Q: What does DFT-HSE06 give for LuMgNO (P4/mmm)?
A: The formation energy is -2.21 eV/atom.